DFT results

Within LAK with a full core hole on r2SCAN geometries, an O atom (neighbours Zn at 1.91 Å (which has 4 O), Zn at 1.92 Å (4 O), Zn at 1.99 Å (5 O), Zn at 2.05 Å (4 O)) in amorphous Ga-Zn oxide (Ga:Zn = 1:5) (defect-free, quenched sample 6, 1 eV broadening, energy scale calibrated to ZnO's measured peak) (remark: such values missed their lab check; a learned potential made the glass) is found to have an energy position of peak 5 of 5 in the O K-edge X-ray absorption near-edge structure of 547.4 eV.
An O atom (neighbours Zn at 2.11 Å (which has 5 O), Zn at 2.16 Å (4 O), In at 2.17 Å (5 O), In at 2.18 Å (3 O); 2.62 Å from the defect) at an O vacancy (charge 0; the missing O was bonded to 2 In and 1 Zn; nearest metals In at 1.2 Å, In at 2.1 Å, Zn at 2.2 Å, Zn at 3.1 Å and In at 3.4 Å) in amorphous In-Zn-O with In:Zn = 5:1 (smeared by 1 eV, energy axis anchored to the peak position measured for ZnO) was studied in r2SCAN with half a core hole (remark: such values missed their lab check; a learned potential made the glass), where its energy position of peak 5 of 5 in the O K-edge X-ray absorption near-edge structure equals 544.7 eV.
Within r2SCAN with a full core hole, an O atom (neighbours Ga at 1.81 Å (which has 4 O), Zn at 2.01 Å (4 O), In at 2.08 Å (5 O)) in low-density amorphous InGaZnO₄ (5.24 g/cm³) (melt-quench model no. 8, without defects, 1 eV smearing, energy calibration from the experimental ZnO peak position) (remark: such values missed their lab check; a learned potential made the glass) is found to have an energy position of peak 5 of 5 in the O K-edge X-ray absorption near-edge structure of 545.8 eV.